crystal  case  method  remark  result
amorphous Al₂O₃ film surface with an areal OH density of 7.2/nm²  reaction MoCl5 → MoCl4* + Cl* at a full inhibitor layer of butyl(dimethylamino)dimethylsilane (bound by SiMe2(nBu)(NMe2) + H* → SiC6H15* + C2H7N; 2.7 per nm²), less one molecule per cell,, 1.11 nm² surface unit cell  r2SCAN+rVV10  an unconfirmed saddle; one patch of a glass that a learned potential made; the reference layer relaxed to a lower form; the slab has a lower form  interatomic distance between the reacting molybdenum and oxygen atoms at the transition state 2.11 angstrom; interatomic distance between the reacting chlorine and aluminum atoms at the transition state 2.52 angstrom; interatomic distance between the reacting molybdenum and chlorine atoms at the transition state 2.88 angstrom
amorphous Si₃N₄ with 4.3×10¹⁴ cm⁻² NH₂ and 4.3×10¹⁴ cm⁻² NH  reaction [C5H7O2]* + Mo(CO)6 → [C5H7O2]Mo(CO)5* + CO at a full inhibitor layer of acetylacetone (enol) (bound by Hacac + NH2* → C5H7O2* + NH3; 3.4 per nm²), 1.16 nm² surface unit cell  r2SCAN+rVV10  one patch of a glass that a learned potential made; the slab has a lower form  interatomic distance between the reacting molybdenum and oxygen atoms at the transition state 2.73 angstrom; interatomic distance between the reacting molybdenum and carbon atoms at the transition state 2.81 angstrom
amorphous SiO₂ film surface with an areal OH density of 4.1/nm²  reaction MoF6 → MoF5* + F* at a full inhibitor layer of trimethoxy(propyl)silane (bound by Si(nPr)(OMe)3 + H* → SiC5H13O2* + CH4O; 2.8 per nm²), 1.45 nm² surface unit cell  r2SCAN+rVV10  an inhibitor lifts off the surface, over an unknown barrier; an unconfirmed saddle; includes a rearrangement of the surface; one patch of a glass that a learned potential made; the slab has a lower form  interatomic distance between the reacting molybdenum and oxygen atoms at the transition state 2.28 angstrom; interatomic distance between the reacting fluorine and silicon atoms at the transition state 2.16 angstrom; interatomic distance between the reacting molybdenum and fluorine atoms at the transition state 1.96 angstrom; interatomic distance between the reacting oxygen and silicon atoms at the transition state 1.75 angstrom